| crystal | system | functional | remark | thermochemical threshold energy at 0 K [eV] |
|---|---|---|---|---|
| the gas-phase dissociative electron attachment e⁻ + C6H5F → Ph⁻ + F | parent molecule: fluorobenzene | CCSD(T)//ωB97X-D3(BJ) | not checked against measurements | 4.29 |
| SiHBr⁻ + H dissociation channel of electron attachment to an isolated SiH₂Br molecule | - | ωB97M-V//ωB97X-D3(BJ) | not checked against measurements | 1.18 |